## Si(100)-(2×1) slab fully H-capped at the dimers, one H per dimer atom, etch step I(g) → I (on its neighbour Si and a further Si), with the surface's Si-Si parted (the first reaction of I• near the Si-Si back bond of (*Si)2(*SiH)SiI), 1.18 nm² surface cell
r2SCAN+rVV10 results
remark: the saddle may be that of another motion
interatomic Si-I distance in the activated complex (bond made by the reaction): 2.91 Å
ν_imag of the transition state (lower bound): 42 1/cm